Simulation summary

At the HSE06 on r2SCAN geometries level, an O atom (bonded to 1 In, 1 Ga and 1 Zn; 2.89 Å from the defect) at an O vacancy holding two H (charge 0; as two H on metals; the missing O was bonded to 2 Ga and 2 Zn; nearest metals Ga at 1.8 Å, Zn at 2.1 Å, Ga at 2.7 Å, Zn at 2.7 Å and Zn at 3.6 Å) in reduced-density amorphous InGaZnO4 (ρ = 5.24 g cm⁻³) (remark: such values missed their lab check; a learned potential made the glass; includes a lasting rearrangement of the glass) shows a ¹⁷O quadrupolar coupling constant C_Q of 3.58 MHz.

According to DFT (PBEsol), the band of the bend of SiH bonded to three Si (2 modes per cell) at the reacting site before the step SbH3(g) → SbH2* + H* (at two bonded surface atoms (bare Si and bare Si)) on otherwise hydrogen-covered silicon (110) face (computational cell 1.3 nm² in area) has a harmonic freq. (intensity-weighted avg.) of 586 cm^-1.

According to transition-state theory on r2SCAN+rVV10, the reaction Si-O + HCl → Si-Cl + H-O of one molecule with one Si-O bond in a-SiO2 (a single typical 1.62 Å bond between the attacked Si (bound to 4 O) and the leaving O (bound to 2 Si, bond angle 142°)) (remark: not checked against measurements; a learned potential made the glass; no tunnelling or back reaction) has a log₁₀ A (pre-exponential factor A in s⁻¹, with zero-point correction, 900 °C) of 11.6.